Simulation summary

LDA predicts that a 6-layer MoS2 multilayer stacked AbA BcB CaC AbA CaC AbA from the bottom up (stacking sequence read from the bottom up, capital letters denote anions) (remark: not checked against measurements; the LDA lacks long-range dispersion) has an interlayer binding energy (per interface) of 12.56 meV/Å². rev-vdW-DF2 gives a 5-layer stack of MoSe2 in AbA CaC AbA BcB CaC stacking (sites lettered from the bottom, anions in capitals) (remark: not checked against measurements; sensitive to the choice of valence shells) an interlayer binding energy (per interface) of 22.60 meV/Å². LDA predicts that a bilayer of GaSe-type Ga2SSe (S-Ga-Ga-Se from the bottom) on GaSe sliding from AbbA BaaB to AbbA CbbC stacking (site letters run upward, cations lowercase and anions uppercase, layers constrained to equal in-plane lattice constants) (remark: not checked against measurements; the LDA lacks long-range dispersion) has an interlayer binding energy (in AbbA CbbC stacking) of 8.64 meV/Å². optB86b-vdW gives a bilayer of SnSSe (S-Sn-Se from the bottom) on SnSSe (Se-Sn-S from the bottom) sliding from AcB CaB to AcB AbC stacking (stacking sequence read from the bottom up, capital letters denote anions) (remark: not checked against measurements; sensitive to the choice of valence shells) an interlayer binding energy of 20.16 meV/Å², a sliding barrier of 22.31 meV per unit cell, a sliding barrier per area of 1.831 meV/Å² and a peak interlayer shear stress of 429 MPa. rev-vdW-DF2 gives a WSe2 multilayer of 6 layers in the AbA BcB AbA CaC AbA BcB stacking order (stacking sequence read from the bottom up, capital letters denote anions) (remark: not checked against measurements; sensitive to the choice of valence shells) an interlayer binding energy (per interface) of 22.49 meV/Å². LDA gives a 6-layer stack of BN in Ab Ca Ab Bc Ab Bc stacking (stacking sequence read from the bottom up, capital letters denote anions) (remark: not checked against measurements; the LDA lacks long-range dispersion) an interlayer binding energy (per interface) of 10.30 meV/Å². LDA gives a bilayer of GaSe-type GaInS2 (S-In-Ga-S from the bottom) on GaSe sliding from AbbA BccB to AbbA CaaC stacking (site letters run upward, cations lowercase and anions uppercase, layers constrained to equal in-plane lattice constants) (remark: not checked against measurements; the LDA lacks long-range dispersion) an interlayer binding energy (in AbbA CaaC stacking) of 9.19 meV/Å². rev-vdW-DF2 predicts that an antiparallel bilayer of GaSe-type AlSe sliding from AbbA BaaB to AbbA CbbC stacking (sites lettered from the bottom, anions in capitals) (remark: not checked against measurements; sensitive to the choice of valence shells) has an interlayer binding energy (in AbbA CbbC stacking) of 16.06 meV/Å², a sliding barrier (out of AbbA CbbC stacking) of 12.92 meV per unit cell, a sliding barrier per area (out of AbbA CbbC stacking) of 1.058 meV/Å², a sliding barrier (out of AbbA BaaB stacking) of 12.73 meV per unit cell and a peak interlayer shear stress (out of AbbA CbbC stacking) of 252 MPa.